Computed values

When an O atom (bonded to H and C, and to Hf of the surface; donating an H bond to O) of intact adsorbed EtOH on monoclinic HfO2(001) after fluorination, with 7.6 F atoms/nm² in bridge sites (surface coverage 0.95 nm⁻²) is calculated with HSE06 ΔSCF on r2SCAN+rVV10 geometries (remark: its lab check passed, but had no case like this; one of several forms of this termination; the surface is metastable, as it has a lower form), the O 1s binding energy (referenced to the vacuum level of the adsorbate-free surface, calibrated to one measured line) is 539.17 eV and the O 1s BE shift from the substrate signal is 2.69 eV.